crystal & space group & system & method & closest zinc–germanium distance, charge state +2 [Å] & closest zinc–germanium distance, charge state 0 [Å] \\
\hline
α-GeTe & R3m, #160 & Zn interstitial defect (Zn_i) & DD-RSH-CAM & 2.52 & 2.46 \\